{"formula": "β-Ga2O3", "sg": "C2/m", "case": "Be on Ga's site next to a vacancy of Ga, charge -1, spin 1/2, on the Ga site with 4 O at a mean 1.84 Å and the Ga site with 6 O at a mean 2.00 Å, about C1 symmetry, nucleus: Ga with 6 O at 1.89 to 2.20 Å, 2.2 Å from the atom with the most spin", "xc": "PBEsol on HSE06 geometries", "remark": "this charge is never the stable one; the ground state is unsure; the isotropic part lacks core polarization", "A_iso(⁶⁹Ga) [MHz]": -16.8, "axial hyperfine coupling constant b of ⁶⁹Ga (with A∥ = a + 2b) [MHz]": 1.44}
{"formula": "GaN", "case": "complex formed by the N vacancy and Li substituting for Ga (V_N–Li_Ga), charge 0, spin 1/2, about Cs symmetry, nucleus: Ga with 3 N at 1.90 to 1.91 Å, with the most spin, mean of 2 alike", "xc": "DD-PBE0 on HSE06 geometries", "remark": "this charge is never the stable one; the isotropic part lacks core polarization", "A_iso(⁶⁹Ga) [MHz]": 198, "axial hyperfine coupling constant b of ⁶⁹Ga (with A∥ = a + 2b) [MHz]": 37.2}
{"formula": "GaAs", "case": "complex formed by Ga on the As site and Ga on the As site (Ga_As–Ga_As), charge -1, spin 1/2, about C1 symmetry, nucleus: Ga with 4 As at 2.44 to 2.46 Å, 6.13 Å from the atom with the most spin", "xc": "r2SCAN on HSE06 geometries", "remark": "sensitive to the k-mesh; the isotropic part lacks core polarization; in a test radical the isotropic part was over 25% off the all-electron value", "A_iso(⁶⁹Ga) [MHz]": 53.8, "axial hyperfine coupling constant b of ⁶⁹Ga (with A∥ = a + 2b) [MHz]": 10.7}